{"formula": "C4N6", "sg": "Cmce", "xc": "r²SCAN+rVV10", "formation enthalpy [eV per atom]": 0.68}
{"formula": "CoSbS", "sg": "P2_13, #198", "xc": "DFT (r2SCAN)", "formation enthalpy [eV per atom]": -0.35}
{"formula": "ordered W0.5Mo0.5O3", "sg": "Pc, #7", "xc": "DFT (r2SCAN)", "formation enthalpy [eV per atom]": -2.18}
{"formula": "LaWC2", "sg": "Pnma", "xc": "DFT (r2SCAN)", "formation enthalpy [eV per atom]": -0.20}
{"formula": "RhAuTeBr2", "sg": "P2_1/m, #11", "xc": "r²SCAN+rVV10", "formation enthalpy [eV per atom]": -0.38}
{"formula": "VCrI2Cl2", "sg": "C2/c, #15", "xc": "r²SCAN+U+rVV10", "formation enthalpy [eV per atom]": -1.05}
{"formula": "ThCs2I3Cl3", "sg": "R3, #146", "xc": "DFT (r2SCAN)", "formation enthalpy [eV per atom]": -2.06}
{"formula": "NaYSi2O8H4", "sg": "P2_1, #4", "xc": "r²SCAN+rVV10", "formation enthalpy [eV per atom]": -2.39}